Calculated properties

Cu4PtAl5 (P4/mmm); MACE-MPA-0 (machine-learned potential); lowest optical phonon frequency at Γ (imaginary shown as negative) 61.65 cm^-1
orthorhombic Li$_{5}$AgCu$_{4}$ (Cmmm), -2.25% strain applied along the [100] axis; DFT-PBEsol; lowest optical phonon frequency at Γ (imaginary shown as negative) 57.01 cm^-1
trigonal ordered CrS$_{1.5}$Se$_{0.5}$ (P3m1), at 2 gigapascals; LDA+U; lowest optical phonon frequency at Γ (imaginary shown as negative) 34.41 cm^-1
tetragonal AgCuAl$_{6}$ (P4/mmm); DFT-PBEsol; lowest optical phonon frequency at Γ (imaginary shown as negative) 81.79 cm^-1; ρ$_{ab}$ (phonon-limited, 300 K) 6.933 μΩ-cm; ρ$_{ph}$(300 K) along c 6.216 μΩ-cm; EPC constant λ 0.530; electronic MFP λ$_{e}$ (T = 300 K) 10.41 nm
tetragonal CdZrNi$_{2}$ (P4/mmm); DFT (LDA); lowest optical phonon frequency at Γ (imaginary shown as negative) 106.3 cm^-1
orthorhombic ordered Mg$_{0.5}$Cd$_{0.5}$Se$_{0.5}$S$_{0.5}$ (Pmm2), under biaxial strain of -0.75% in the (001) plane; PET-OMAD-S (machine-learned potential); lowest optical phonon frequency at Γ (imaginary shown as negative) 32.66 cm^-1
cubic Mg$_{6}$Al$_{2}$N (Fm$\bar{3}$m), in the unit cell of Mg$_{6}$In$_{2}$N; PET-OMAD-S (machine-learned potential); lowest optical phonon frequency at Γ (imaginary shown as negative) 99.59 cm^-1
orthorhombic LuTiGe$_{4}$ (Amm2); DFT-r2SCAN; lowest optical phonon frequency at Γ (imaginary shown as negative) 90.31 cm^-1